With PET-MAD-S 1.6+D3(BJ) (machine-learned potential), we obtain for TiSn₂S₆ [C2/m, monoclinic] a bulk modulus of 38 GPa.
With DFT (LDA), we obtain for FeCu [P4/mmm, tetragonal] a volume of 10.9 Å³/atom.
Calculations on a lead dopant on an indium site (site 6 of 8) in In₈Te₂Se₃S₃ [P3m1, trigonal] (4.17% Pb substitution) with PBEsol+D3(BJ) (remark: doubtful) yield a net spin moment of the cell of 0.274 μB and a largest spin moment on one atom of 0.042 μB.
With SCAN, we obtain for a palladium dopant on a platinum site in L10 PtZn [P4/mmm, tetragonal] (25% Pd substitution) a density of states within about 0.4 eV of the Fermi level of 0.199 states/eV per atom.
Calculations on phenacite-type trigermanium tetranitride(0001) (4.6 Å thick) with WC (remark: doubtful: it includes the strain energy of another functional's geometry) yield a surface energy of 2.15 J/m2.
Calculations on an arsenic dopant on a sulfur site in Sn₂SeS₃ [R-3m, rhombohedral] (1 of 12 replaced) with PET-OMat-S (machine-learned potential) yield a substitution energy of 1.46 eV.
Calculations on an isolated sheet of LiOH (anhydrous lithium hydroxide) [P4/nmm, tetragonal] (3 ML) with DFT (LDA) yield a theoretical band gap of 3.85 eV.
With DFT-r2SCAN, we obtain for a neutral tellurium-on-gallium antisite (site 2 of 2) in defect chalcopyrite cadmium gallium telluride (vs. pure elements, 35 atoms/cell) (remark: doubtful: it includes the strain energy of another functional's geometry) a defect formation energy of 2.73 eV.
Calculations on the (001) surface of galena (PbS) [Fm-3m] (8.9 Å film) with DFT-PBEsol yield an electron affinity of 3.56 eV. In experiments on PbS (Fm-3m), the electron affinity is 4.6 eV (300 K).
With DFT-PBEsol, we obtain for a nitrogen dopant on a carbon site (site 5 of 8) in 24R-carborundum (12.5% N substitution) a lattice constant a of 3.074 Å, a lattice constant c of 59.95 Å, a mean distance from the doped site to its 4 nearest neighbours of 1.889 Å and a change in volume per atom of -1.045 %.
With DFT-PBEsol, we obtain for B20 RhSn(001) (5.1 Å thick) a work function of 4.47 eV.
With revPBE, we obtain for GaAl₂AsSb₂(11-20) [P3m1, trigonal] (6.4 Å thick) (remark: doubtful: it includes the strain energy of another functional's geometry) a surface energy of 0.49 J/m2.
Calculations on A15 V3As [Pm-3n] with DFT-r2SCAN yield a volume of 13.0 Å³/atom.
With DFT-PBEsol, we obtain for PbGe(11-20) [P3m1, trigonal] (3.9 Å thick) a mean distance to the nearest neighbour of 2.769 Å, a distance between the film's outermost nuclei of 3.847 Å and a shortest distance between two atoms of 2.619 Å.
Calculations on the (001) surface of Zr [Fm-3m] (4.5 Å film) with WC (remark: doubtful: it includes the strain energy of another functional's geometry) yield a surface energy of 1.42 J/m2. Experiment gives Zr (α (hcp), P63/mmc) a mean surface energy of 1.9 J/m².
Calculations on a sheet of AuBr [P42/ncm] (1 layer) with revTPSS yield an ionization energy of 5.35 eV.